Crystal & Space group & Functional & Result \\
\hline
K$_2$MnU$_3$O$_{11}$ & R$\bar{3}$c & r2SCAN+U & computed smallest direct band-gap energy E$_g$,dir 1.92 eV; computed band gap including spin-orbit coupling 1.54 eV \\
MnGeCl$_4$ & C2/m & HSE06 & computed smallest direct band-gap energy E$_g$,dir 4.07 eV \\
HgBeS$_2$ & I$\bar{4}$2d & HSE06 & computed smallest direct band-gap energy E$_g$,dir 2.49 eV; computed band gap including spin-orbit coupling 2.49 eV; computed lowest direct energy gap with spin–orbit effects 2.49 eV \\
C$_{17}$H$_{16}$O$_3$ & Pc & r2SCAN+rVV10 & computed smallest direct band-gap energy E$_g$,dir 3.61 eV \\
C$_{17}$H$_{16}$N$_2$O & P1 & HSE06 & computed smallest direct band-gap energy E$_g$,dir 5.06 eV; computed band gap including spin-orbit coupling 4.86 eV \\
Cd(NH$_3$)$_2$Br$_2$ & C2/m & r2SCAN+rVV10 & computed smallest direct band-gap energy E$_g$,dir 3.79 eV \\
YWO$_4$Br & C2/m & HSE06 & computed smallest direct band-gap energy E$_g$,dir 3.73 eV; computed band gap including spin-orbit coupling 3.31 eV; computed lowest direct energy gap with spin–orbit effects 3.67 eV \\
diindium pentatelluride(I) & Cc & GW (G0W0@r2SCAN) & computed smallest direct band-gap energy E$_g$,dir 1.67 eV; quasiparticle renormalization factor Z at the VBM 0.74; quasiparticle renormalization factor Z at the CBM 0.78; computed band gap including spin-orbit coupling 1.26 eV; computed lowest direct energy gap with spin–orbit effects 1.47 eV \\
K3NaBe2H8 & P-3m1 & HSE06 & computed smallest direct band-gap energy E$_g$,dir 6.10 eV; computed band gap including spin-orbit coupling 5.61 eV \\
SnGeS$_2$ & Pmc2$_1$ & HSE06 & computed smallest direct band-gap energy E$_g$,dir 1.74 eV; computed band gap including spin-orbit coupling 1.28 eV; computed lowest direct energy gap with spin–orbit effects 1.72 eV \\
EuCd$_2$As$_2$ & P$\bar{3}$m1 & HSE06 & computed smallest direct band-gap energy E$_g$,dir 0.47 eV \\
C$_{22}$H$_{20}$Br$_2$N$_4$O$_6$S$_2$ & P$\bar{1}$ & HSE06 & computed smallest direct band-gap energy E$_g$,dir 3.30 eV; computed band gap including spin-orbit coupling 3.27 eV \\